At the RPBE level, the (001) facet of monoclinic La5YIr3 [Cm] (slab: large) shows a DFT-RPBE CO adsorption energy of -0.88 eV.
At the RPBE level, the (001) surface of Ti10N13 [C2/m] (slab: large) shows a RPBE adsorption energy of Cl of -0.32 eV.
At the the study of doping limits (r²SCAN, against HSE06's band edges) level, Cs2NdScTe4 [Pmma] shows a p-type doping limit above the VBM of -0.37 eV and an n-type dopability limit below the conduction-band minimum (CBM) of -0.32 eV.
At the DFT-r2SCAN level, Mg2Zn5AlOF15 [Pmm2] shows a B0 of 117 GPa.
According to DFT-r2SCAN, the (001) facet of orthorhombic YCu6Ga6 [Immm] (remark: on the YCu2Ga2 side of (001), nearest to Cu and Y) has a r2SCAN E_act for NH3_ads dissociation of 1.04 eV and a DFT-r2SCAN transition-state energy for bond cleavage in NH3 of -0.07 eV.
At the DFT-r2SCAN level, hexagonal Ni2ZrSn [P63/mmc] shows a magnetic moment of 0.0 μB/atom.
According to r²SCAN+rVV10, Sc3Ge2Sb [Pmmn] has a modulus of rigidity (G) of 50 GPa and a modulus of elasticity of 125 GPa.
At the DFT-HSE06 level, LN-type zinc metatitanate shows a magnetic moment of 0.0 μB/atom.
According to HSE06 with spin-orbit coupling where it matters, at 300 K, tetragonal ZnInGaP4H4 [I-4] has a m*_DOS,h (HSE06) of 0.83 m_e.
According to DFT-r2SCAN, monoclinic CaY4AgAlBi [P21/m] has a magnetic moment of 0.0 μB/atom.
According to DFT-r2SCAN, rhombohedral beryllium phosphate [R3] has a r2SCAN high-frequency relative permittivity of 2.64.
At the r²SCAN+rVV10 level, rhombohedral Bi7Mg5Te16 [R3m] shows a formation energy from the elements of -0.5 eV atom⁻¹.
At the DFT-r2SCAN level, Lu4Si6P3N17 [Cm] shows a B0 of 189 GPa.
At the r²SCAN+rVV10 level, AgMo6Te6 [C2/m] shows a modulus of rigidity (G) of 18 GPa and a modulus of elasticity of 46 GPa.
According to r²SCAN+rVV10, monoclinic BiScS2 [C2/c] has a computed bandgap energy of 0.0 eV.
At the DFT-r2SCAN level, the (210) facet of orthorhombic MgPtSi [Pnma] shows a work function Φ of 4.3 eV.
According to r²SCAN+rVV10, tetragonal Ca3GeSe3S [I-4] has a density ρ of 3.84 g cm⁻³, an energy relative to the most stable decomposition products of 31 meV/atom and an E_coh of 4.55 eV atom⁻¹.
At the r²SCAN+rVV10 level, trigonal ordered Ge0.25Si0.75 [P-3m1] shows a formation energy from the elements of 0.0 eV atom⁻¹.
According to DFT-r2SCAN, monoclinic Ba7Nb28O43 [P2/m] has a formation energy from the elements of -2.7 eV atom⁻¹.
According to DFT-r2SCAN, CaMg3Rh7P6 [R-3m] has a density ρ of 6.81 g cm⁻³, an energy relative to the most stable decomposition products of 54 meV/atom, an E_coh of 4.74 eV atom⁻¹ and a N(EF) of 0.30 per eV per atom.
At the DFT-r2SCAN level, Ra2ZrTaO6 [Fm-3m] shows a formation energy from the elements of -3.3 eV atom⁻¹.
According to DFT-r2SCAN, He_i in hexagonal ZrPtGe [P-62m] (remark: in a cell of 18 atoms) has a binding energy of a single interstitial He atom of -3.14 eV and a volume change on inserting one He atom of 7.2 Å^3.
At the OFR2 level, cubic MnRuAl2 [Fm-3m] shows a density ρ of 6.48 g cm⁻³ and a N(EF) of 0.86 per eV per atom.
At the r²SCAN+rVV10 level, trigonal Na2Sc3Te4 [P-3m1] shows a volume per atom of 29 Å3/atom.
According to r²SCAN+rVV10, orthorhombic LaTmSe3 [Cmcm] has a density ρ of 6.78 g cm⁻³ and an energy relative to the most stable decomposition products of -8 meV/atom.
At the G0W0 from r²SCAN level, rhombohedral Al5Rh3O12 [R3] (start: r²SCAN) shows a minimum direct G0W0 band gap (r2SCAN starting point) of 3.65 eV and an Eg,dir − Eg (G0W0 on r2SCAN) of 0.06 eV.
According to DFT-r2SCAN, triclinic Zn13TiO14 [P1] (remark: the magnetic order is undecided) has a magnetic moment of 0.0 μB/atom.
At the DFT-r2SCAN level, triclinic NiAl3Si2O10 [P-1] shows a B0 of 187 GPa.
At the r²SCAN+rVV10 level, the (10-12) facet of trigonal MgAuTe2 [P-3m1] (remark: perhaps lowered by a distortion) shows a specific surface energy of 0.2 J/m^2.
At the DFT-r2SCAN level, the (0001) facet of trigonal Cs2Ca4SiAs2 [P-3m1] shows an ionisation energy of 0.9 eV.
According to DFT-r2SCAN, monoclinic BaSr2La9Cu6N12 [C2/m] has a density ρ of 6.57 g cm⁻³, an energy relative to the most stable decomposition products of 28 meV/atom, an E_coh of 5.11 eV atom⁻¹ and a N(EF) of 0.20 per eV per atom.
At the RPBE level, the (0001) surface of In2Ti10N9 [R-3m] (slab: large) shows a RPBE adsorption energy of O of 0.59 eV.